First-principles data

tetragonal Sn (100)/cubic NbO (110) by r²SCAN+rVV10 → W_sep 1.51 J m⁻², shortest distance across the interface 2.68 Å, contact potential difference Φ(Sn) − Φ(NbO) 1.57 eV
Pb (001)/Ta-terminated TaN (101̄2) (tungsten carbide structure) interface by r²SCAN+rVV10 → W_sep 2.16 J m⁻², work of adhesion (capped at twice the metal surface energy) 0.933 J m⁻², equilibrium wetting angle θeq 0 deg, film–substrate separation 2.15 Å
fcc Au (100)/cubic LaSb (100) by r²SCAN+rVV10 → W_sep 1.83 J m⁻², shortest distance across the interface 2.80 Å, contact potential difference Φ(Au) − Φ(LaSb) 1.21 eV
Fm-3m Ni(100) on Pm-3m LaZn(100) by r²SCAN+rVV10 → W_sep 3.69 J m⁻², shortest distance across the interface 2.29 Å, contact potential difference Φ(Ni) − Φ(LaZn) 0.972 eV
tetragonal HgCdTe₂ (100) [zincblende (110)]/orthorhombic InS (010) by r²SCAN+rVV10 → W_sep 0.496 J m⁻², shortest distance across the interface 2.54 Å, interface dipole barrier -1.16 eV
cubic SnTe (100)/tetragonal Sr₂ZnN₂ (001) by r²SCAN+rVV10 → W_sep 0.797 J m⁻², shortest distance across the interface 2.08 Å, interface dipole barrier 2.12 eV
C2/c MgGeO3(110) on P-3m1 SrMg2As2(0001) by r²SCAN+rVV10 → W_sep 0.766 J m⁻², shortest distance across the interface 1.97 Å, interface dipole barrier 0.00506 eV
orthorhombic BaSi₂O₅ (100)/trigonal Sm₂O₂S (0001) by r²SCAN+rVV10 → W_sep 0.352 J m⁻², shortest distance across the interface 2.62 Å, interface dipole barrier -1.10 eV
P63/mmc BN(0001) on F-43m ScPtSb(110) by r²SCAN+rVV10 → W_sep 0.355 J m⁻², shortest distance across the interface 3.47 Å, interface dipole barrier -0.492 eV
P42/mnm TaO2(100) on P4/mbm Nb3B2(110) by r²SCAN+rVV10 → W_sep 2.63 J m⁻², shortest distance across the interface 1.96 Å, contact potential difference Φ(TaO₂) − Φ(Nb₃B₂) -0.489 eV
cubic LaAlO₃ (110)/cubic GaSb (110) by r²SCAN+rVV10 → W_sep 0.565 J m⁻², shortest distance across the interface 1.93 Å, interface dipole barrier -0.822 eV
Fdd2 PtF4(100) on C2/c SrGa4O7(100), fit 2 by r²SCAN+rVV10 → W_sep 1.25 J m⁻², shortest distance across the interface 1.96 Å, interface dipole barrier 4.04 eV
rhombohedral Bi₂Te₃ (0001)/hexagonal Si₃N₄ (0001) by r²SCAN+rVV10 → W_sep 0.864 J m⁻², shortest distance across the interface 2.64 Å, interface dipole barrier -1.69 eV
Pa-3 CuS2(100) on I41/amd Mo2N(001) by r²SCAN+rVV10 → W_sep 2.60 J m⁻², shortest distance across the interface 2.41 Å, contact potential difference Φ(CuS₂) − Φ(Mo₂N) 1.68 eV
Fm-3m PaAs(100) on P41212 Ti5Si4(001) by r²SCAN+rVV10 → W_sep 2.25 J m⁻², shortest distance across the interface 2.41 Å, contact potential difference Φ(PaAs) − Φ(Ti₅Si₄) -0.303 eV
cubic TmAu (100)/emplectite BiCuS₂ (100) by r²SCAN+rVV10 (remark: this method failed a lab check: work of separation) → W_sep 3.12 J m⁻²
monoclinic MoO₂ (100)/β-Mg₂Si (110) by r²SCAN+rVV10 (remark: this method failed a lab check: work of separation) → W_sep 1.46 J m⁻²
cubic Si (100)/orthorhombic RuP₂ (101) by r²SCAN+rVV10 → W_sep 2.66 J m⁻², shortest distance across the interface 2.19 Å, interface dipole barrier -0.105 eV
I-42d ZnSiAs2(100) on C2/m Al2O3(100) by r²SCAN+rVV10 → W_sep 0.218 J m⁻², shortest distance across the interface 2.88 Å, interface dipole barrier -0.334 eV
Pa-3 RuSe2(100) on Fm-3m PbS(100) by r²SCAN+rVV10 → W_sep 1.05 J m⁻², shortest distance across the interface 2.47 Å, interface dipole barrier 1.02 eV
Os (0001)/TaN (101̄1) (ε-TaN structure) interface by r²SCAN+rVV10 → W_sep 3.95 J m⁻², work of adhesion (capped at twice the metal surface energy) 3.95 J m⁻², equilibrium wetting angle θeq 85.1 deg, film–substrate separation 1.73 Å
rock-salt NiO (100)/cubic ZrOS (100) by r²SCAN+rVV10 → W_sep 1.79 J m⁻², shortest distance across the interface 2.07 Å, interface dipole barrier -0.0861 eV
Pt3Sn(111) on NbN(001) (rock salt structure) by r²SCAN+rVV10 → W_sep 2.48 J m⁻², work of adhesion (capped at twice the metal surface energy) 2.48 J m⁻², equilibrium wetting angle θeq 63.0 deg, film–substrate separation 2.18 Å
P63/mmc PdTe(10-10) on P-4m2 AlGaAs2(100) [zincblende (110)], fit 3 by r²SCAN+rVV10 (remark: this method failed a lab check: work of separation) → W_sep 0.652 J m⁻²
orthorhombic GeAsSe (001)/cubic Y₂O₃ (110) by r²SCAN+rVV10 → W_sep 0.394 J m⁻², shortest distance across the interface 2.65 Å, interface dipole barrier 0.574 eV
Im-3m Na(100) on Pm-3m TiRe(100) by r²SCAN+rVV10 → W_sep 1.78 J m⁻², shortest distance across the interface 3.02 Å, contact potential difference Φ(Na) − Φ(TiRe) -2.13 eV
tetragonal PbTiO₃ (100)/tetragonal HgCdTe₂ (100) [zincblende (110)] by r²SCAN+rVV10 → W_sep 0.336 J m⁻², shortest distance across the interface 2.32 Å, interface dipole barrier -0.368 eV
hexagonal WC (101̄0)/hexagonal CuI (112̄0) by r²SCAN+rVV10 (remark: this method failed a lab check: work of separation) → W_sep 0.977 J m⁻²
monoclinic Ni₃Sn₄ (201̄)/rhombohedral Bi₂Se₃ (0001) by r²SCAN+rVV10 (remark: this method failed a lab check: work of separation) → W_sep 0.664 J m⁻²
hexagonal Mg (101̄1)/tetragonal LaCuOS (101) by r²SCAN+rVV10 (remark: this method failed a lab check: work of separation) → W_sep 1.03 J m⁻²
Ir (111)/YF₃ (001) (β-YF3 type) interface by r²SCAN+rVV10 (remark: this method failed a lab check: a work of adhesion's change between two substrates) → W_sep 0.690 J m⁻², work of adhesion (capped at twice the metal surface energy) 0.691 J m⁻², equilibrium wetting angle θeq 140 deg
orthorhombic Ba₃P₄ (010)/hexagonal MoTe₂ (0001) by r²SCAN+rVV10 → W_sep 0.426 J m⁻², shortest distance across the interface 3.47 Å, interface dipole barrier -1.31 eV